Calculated properties

## stannite-type Cu2HgSnTe4, element: Cu
r2SCAN, harmonic results
root-mean-square displacement of Cu along one axis at 298 K by r2SCAN: 0.139 Å